{"formula": "NiPd₂", "sg": "I4/mmm, tetragonal", "xc": "r2SCAN", "local magnetic moment on Ni [Bohr magnetons]": 1.08, "local magnetic moment on Pd [Bohr magnetons]": 0.32}
{"formula": "HfVPt₆", "sg": "P4/mmm, tetragonal", "xc": "r2SCAN", "local magnetic moment on V [Bohr magnetons]": 1.73}
{"formula": "FeZn3", "sg": "Pm-3m", "xc": "r2SCAN", "local magnetic moment on Fe [Bohr magnetons]": 2.55, "local magnetic moment on Zn [Bohr magnetons]": -0.06}
{"formula": "Tl₂NiInF₆", "sg": "Fm3̄m, cubic", "xc": "r²SCAN+U", "local magnetic moment on Ni [Bohr magnetons]": 1.66, "local magnetic moment on In [Bohr magnetons]": -0.16}